Computed values

Task: estimate the transition-state theory on optB88-vdW//r²SCAN+rVV10 result for the reaction [C5H13O2Si]* + Ru(dmbd)(CO)3 → [C5H13O2Si]Ru(dmbd)(CO)2* + CO (Ru(dmbd)(CO)3 = tricarbonyl(2,3-dimethylbutadiene)ruthenium) at a full inhibitor layer of trimethoxy(propyl)silane (bound by Si(nPr)(OMe)3 + H* → SiC5H13O2* + CH4O; 2.8 per nm²) on a-SiO<sub>2</sub> with an OH site density of 4.1 sites/nm² (surface cell area 1.45 nm², p = 10 Pa) (remark: not checked against measurements; one patch of a glass that a learned potential made; the slab has a lower form; with estimated vibrations).
Answer: log10 of the net turnover frequency in s⁻¹ at 150 °C, neglecting competing reactions -18.2, log10 of the net turnover frequency in s⁻¹ at 250 °C, neglecting competing reactions -15.4 and log10 of the net turnover frequency in s⁻¹ at 350 °C, neglecting competing reactions -13.5